Computed values

Compound  Case  Theory  Remark  Segregation energy relative to a substitutional site in bulk Cu (negative = favorable segregation) [eV]
Cl in the fcc-Cu Σ9(111)/(-1-15)[1-10] asymmetric tilt GB  on the most open Cu site of the GB, 1 solute/1.00 nm²  r²SCAN  this method missed its lab check  -0.67